Simulation summary

H2O + GeF2(OH)(OSiH3) → SiH3(OH) + GeF2(OH)2 (in water), 1 M undissociated species in pure water, implicit solvent only / ωB97M-V/SMD//B3LYP-D4 (remark: checked against only a few measurements) / Gibbs energy of reaction at 25 °C -6.6 kJ/mol / electronic energy of reaction 7.3 kJ/mol
aqueous reaction HF + H7FO6Si5 (SMILES F[Si]12O[SiH2]O[SiH](O[SiH2]O1)O[SiH2]O2) → H8F2O6Si5 (SMILES O[SiH2]O[SiH]1O[SiH2]O[Si](F)(F)O[SiH2]O1), 1 M undissociated species in pure water, implicit solvent only / DLPNO-CCSD(T)/CBS//B3LYP-D4 plus ωB97M-V/SMD solvation (remark: checked against only a few measurements; the continuum hydrates HF too weakly) / Gibbs energy of reaction at 25 °C -9.9 kJ/mol
HCl(aq) + Al(OH)2(OAlCl2(H2O))(H2O)(aq) → AlCl3(H2O)(aq) + Al(OH)3(H2O)(aq), 1 M undissociated species in pure water, implicit solvent only / r2SCAN-D4/SMD//B3LYP-D4 (remark: checked against only a few measurements) / Gibbs energy of reaction at 25 °C 17.6 kJ/mol